First-principles data

SevenNet-l3i5 (machine-learned potential) predicts that VTaN2 [Pmm2] (remark: without LO-TO splitting) has a highest zone-center phonon frequency of 626 cm-1.